compound  symmetry  system  functional  remark  result  experiment
Sn₃Si₅GeC₃  Cm, #8  -1.5% equibiaxial strain in (001)  HSE06  -  mean atomic volume 17.7 Å3/atom  -
AlVO₄  Cmcm, #63  -  r2SCAN  doubtful  electron band mass 2.39 m₀  -
Ta₃TiW₄  P4/mmm, #123  -  PBEsol  without LO-TO splitting  top zone-centre optical mode 272 cm^-1  -
CaSc₂ZrO₆  R3, #146  -  LDA  -  hole eff. mass (directional harmonic avg.) 2.257 m₀  -
KLaZr₂O₆  Imm2, #44  -  MACE-MPA-0+D3(BJ) (machine-learned potential)  -  mean atomic volume 14.1 Å3/atom  -
Ag2CdVTe4  I-42m  -  HSE06  -  near-Fermi-level density of states (DOS, window half-width ≈ 0.2 eV) 0.289 states/eV per atom; spin polarization near the Fermi level 61.79 %; max. atomic spin moment ms 2.010 Bohr magnetons  -
ordered Cd₀.₄Zn₀.₆O  Imm2, #44  -  HSE06  -  calculated band-gap energy 1.61 eV  Cd0.4Zn0.6O (alloy, wurtzite, P63mc): optical gap 2.95 eV (direct, electrodeposited polycrystalline film, optical transmission)
Sc3Sb2Se  Immm  -2.4% uniaxial strain along [100]  HSE06  -  calculated band-gap energy 0.00 eV  -
GaAl3P3As  Pm  -  HSE06  -  calculated band-gap energy 2.05 eV  -
Al₃N₂As  P3m1, #156  -  r2SCAN  -  mean atomic volume 13.8 Å3/atom  -
AgBeAs  P63/mmc  -  HSE06  doubtful: it includes the strain energy of another functional's geometry  ΔHf -0.01 eV/atom  -
Cu₂GaS₃  Cm, #8  -  PBEsol  -  near-Fermi-level density of states (DOS, window half-width ≈ 0.4 eV) 0.476 states/eV per atom; highest zone-center phonon frequency of the computed cell 362.8 cm^-1  -